Simulation summary

Task: estimate the PET-OMat-S (machine-learned potential) result for a neutral As-on-Rh antisite in ZrRhAs in F-43m (24-atom cell, from the pure elements).
Answer: formation energy 3.91 eV

Task: estimate the PET-OMat-S (machine-learned potential) result for CaLa2ThN4 in I4/mmm.
Answer: GH 59.95 GPa, VRH Young's modulus 154.6 GPa, C11 198.1 GPa, C12 98.96 GPa, C13 86.75 GPa and C33 164.9 GPa

Q: What does r2SCAN give for a neutral Ag vacancy in AgGaGeSe4 in I-4 (56-atom cell)?
A: The average outward displacement of the defect's nearest neighbors is -0.194 Å and the max. displacement of host atoms is 0.217 Å.

Task: estimate the PBEsol result for scandium at the yttrium position (next to 2 P, 1 S and 3 Se) in Y8P3Se4S in R-3m (1/16 substitution).
Answer: DOS within ~0.4 eV of EF 0.343 states/eV per atom

Task: estimate the PBEsol result for a neutral palladium-on-silver antisite in Pd6AuAg in P4/mmm (supercell of 32 atoms).
Answer: DOS within ~0.4 eV of EF 1.360 states/eV per atom

Q: What does r2SCAN give for lead at the aluminum position (site 6 of 6) in Al6P3As2Sb in Pm (1/12 substitution) (remark: doubtful)?
A: The total spin magnetic moment of the cell is 0.334 μB and the largest local magnetic moment (spin contribution) is 0.040 μB.

Task: estimate the HSEsol result for tellurium at the selenium position (next to 1 Nb and 2 Se) in a sheet of NbSe5 (1/30 substitution).
Answer: DOS within ~0.4 eV of EF 0.189 states/eV per atom

Task: estimate the r2SCAN result for a neutral native copper interstitial in LaCu4AsP2 in P4/nmm (32-atom supercell, referenced to the pure elements).
Answer: formation energy 0.95 eV

Task: estimate the r2SCAN result for Hf4AuSnN2 in P-6m2.
Answer: DOS within ~0.2 eV of EF 0.349 states/eV per atom

Q: What does HSE12 give for yttrium at the rhodium position in WRh3 in P63/mmc (1/18 substitution)?
A: The DOS within ~0.4 eV of EF is 0.421 states/eV per atom.

Q: What does PBEsol+DMFT give for phosphorus at the vanadium position in vanadium monoselenide (VSe) in P63/mmc (1/18 substitution) (remark: not the ground state)?
A: The largest persistent d-electron local moment in the paramagnet is 2.988 μB and the maximum equal-time d-shell moment is 3.127 μB.

Task: estimate the revTPSS result for germanium at the silicon position in MgSnSi2O7 in C2 (1/6 substitution) (remark: doubtful: it includes the strain energy of another functional's geometry).
Answer: ΔE_sub 3.77 eV

Task: estimate the r2SCAN result for Ca2N2S (0 1 0) in C2/c (5.8 Å slab).
Answer: VBM depth below vacuum 3.06 eV

Q: What does PBEsol give for iridium at the platinum position (6-fold site) in Y6Pt13Ga4 in Im-3m (1/26 substitution)?
A: The ΔE_sub is 0.69 eV.

Task: estimate the r2SCAN result for Ca2Hf2Ge2O9Cl in P1 (middle pair) (remark: doubtful).
Answer: E_int of the pair (< 0 for attraction) -2.960 eV

Task: estimate the SCAN+rVV10 result for a neutral silicon-on-palladium antisite in HfPdSi in Pnma (24-atom supercell, referenced to the pure elements) (remark: doubtful: it includes the strain energy of another functional's geometry).
Answer: formation energy 2.21 eV